Compound & System & Functional & Remark & Result \\
\hline
vitreous Hf$_2$Si$_2$O$_5$N$_2$ & reaction Si-O + HCl → Si-Cl + H-O of one molecule with one Si-O bond, at one 1.6 Å bond picked for a low transition state and for a low product, with the attacked Si bonded to 3 O and 1 N, and the leaving O to 1 Si and 1 Hf at an angle of 137° to the bond & transition-state theory on r2SCAN+rVV10 & not checked against measurements; a learned potential made the glass; may be several orders of magnitude too high; the search is unsure in glasses with a metal; the attacked bond doesn't fully break; a higher saddle may lie on the way; no tunnelling or back reaction & log10 of the rate per bond in s⁻¹ (in equilibrium with the gas at 1 bar, 25 °C) -4.1 \\
the reaction HCOOH* → HCO* + OH* on Ru(10-15) precovered with 5.9 C2H5 per nm² & 1.35 nm² cell & optB88-vdW//rev-vdW-DF2 & the same calculation in rev-vdW-DF2 missed its lab check on clean surfaces' barriers; the layer rearranges into a higher form than its reference, and a lower one may exist; the layer rearranges into a lower form than its reference; the layer has a lower arrangement that the search missed; the barrier may be too high, as the path starts above the reactants' lowest state; the search may have missed a lower arrangement of the layer & reverse activation barrier from the separately adsorbed products 1.32 eV \\
C on O's site with added F near the interface of amorphous Al2O3 on amorphous InGaZnO4 & 1.2 Å into the amorphous InGaZnO4 from interface 1 & DFT-HSE06 & one site in one model; a nearby site is lower; a lower state of another sort isn't counted; includes a wider rearrangement of the stack; an unsure charge correction; its depth differs with its charge; not checked against measurements & binding energy (positive if bound) relative to a free F atom (charge +5 before and after) 6.54 eV \\
NH$_3$* + Cl* → NH$_2$* + HCl* on Mo(321) (7.2 Cl/nm² precoverage) & supercell area of 1.11 nm² & RPBE//rev-vdW-DF2 & the barrier may be too high, as the path starts above the reactants' lowest state; the layer rearranges into a higher form than its reference, and a lower one may exist; it binds differently on the clean surface & energy of the transition state less that on the clean surface, both relative to the gas 0.98 eV \\